Task: estimate the vdW-DF2 result for ZnAgPd2 (Fm-3m, cubic).
Answer: density of states N(E) averaged over approximately E_F ± 0.4 eV 0.277 states/eV per atom

Q: What does PBEsol give for a neutral W-site vacancy (site 2 of 3) in Mo3W3TaN7 (Cm, monoclinic) (cell size N_atoms = 42)?
A: The density of states N(E) averaged over approximately E_F ± 0.4 eV is 0.418 states/eV per atom.